First-principles data

Calculations on Y$_{2}$Rh$_{4}$Ge$_{3}$ [Cmce] with DFT-r2SCAN yield a plasma frequency of 2.50 eV, an rms band velocity at the Fermi level of 2.91 ×10⁵ m/s, an electrical resistivity times electron MFP of 24.8 ×10⁻¹⁶ Ω m², a smallest principal plasma frequency of 2.12 eV, an ω$_{p}$,max of 2.94 eV and a resistivity–mean free path product along the best axis of 18.5 ×10⁻¹⁶ Ω m².
With r2SCAN + spin-orbit coupling, we obtain for HfGeSe$_{6}$ [C2/m] a valence-band spin splitting of 0.00 meV, a spin-splitting parameter α of the valence band of 0.00 eV Å, an energy separation of the spin-split conduction bands of 0.00 meV and a conduction band spin splitting parameter α$_{c}$ of 0.00 eV Å.
Calculations on CoNiB$_{2}$ [Amm2] with DFT-r2SCAN yield a Re ε$_{r}$ at 633 nm wavelength of 5.1 and an optical dielectric constant (imaginary part, 633 nm) of 24.
Calculations on Cs2K3NaBr6 [C2/m] with r2SCAN+rVV10 yield an average electron effective mass of 0.39 m_0.